Simulation summary

When tetragonal PbCaP₂ (I4̄2d, tetragonal) is calculated with HSE06, the calculated bandgap is 1.5 eV. When cubic Nb₆TeS (Pm3̄, cubic) (superlattice, 1/1 stacking) is calculated with OFR2, the calculated bandgap is 0.0 eV. We ran PET-MAD-S 1.6 (machine-learned potential) on W2C (Pbcn) and found that its cell volume per atom is 12 Å³/atom. When zinc(II) oxide is calculated with M06-SX, the calculated bandgap is 2.7 eV. As measured, it has a band gap of 3.2 eV (300 K). We ran PBEsol on tetragonal PtNiTi₄ (P4/mmm, tetragonal) (superlattice, 1/1 stacking) and found that its D(E) averaged from about 0.4 eV below to about 0.4 eV above E_F is 0.814 states/eV per atom, its isotropic shear modulus μ (Hill approximation) is 68.79 GPa, its Young's modulus (Voigt–Reuss–Hill average) is 181.1 GPa, its isotropic Poisson ratio (VRH) is 0.316, its longitudinal acoustic velocity (polycrystalline average) is 5.553 km s⁻¹ and its transverse acoustic velocity v_T in polycrystalline form is 2.880 km s⁻¹. We ran SCAN on chalcopyrite AgAlS2 (I-42d) (remark: doubtful: it includes the strain energy of another functional's geometry) and found that its E_f is -0.9 eV atom⁻¹. When orthorhombic SnMg₂GeO₆ (Amm2, orthorhombic) (superlattice, 2/2 stacking) is calculated with r2SCAN, the average electron effective mass is 0.29 m0. When PdCuSe4 (P2/m) is calculated with optB88-vdW (remark: doubtful: it includes the strain energy of another functional's geometry), the E_f is -0.2 eV atom⁻¹. We ran r2SCAN+D3(BJ) on trigonal vanadium diselenide (P3̄m1, trigonal) and found that its D(E) averaged from about 0.4 eV below to about 0.4 eV above E_F is 0.586 states/eV per atom, its spin polarisation of the electronic states near the Fermi level is 78.19 % and its maximum site-projected spin moment is 1.319 Bohr magnetons. We ran LDA on monoclinic Pt₂Ni₂Ti (P2/m, monoclinic) (superlattice, 1/1 stacking) and found that its magnetic moment is 0.1 Bohr magnetons per atom. We ran PBEsol on tetragonal AuAgRb₂C₄ (P4̄m2, tetragonal) (superlattice, 2/2 stacking) and found that its hole effective mass (harmonic mean over directions) is 0.778 m0. We ran HSE06 on ScN (P42/mnm) and found that its calculated bandgap is 3.2 eV. Measurements on ScN (Fm-3m) find a band gap of 0.9 eV.